| compound | system | functional | remark | number of back bonds broken in the simulation cell |
|---|---|---|---|---|
| S-covered Si(100) at 6.8 S atoms/nm², starting from the clean p(2×2) buckled-dimer surface | 1.18 nm² surface cell | r²SCAN+rVV10 | a rebuilt layer, which a real surface needn't reach | 6 |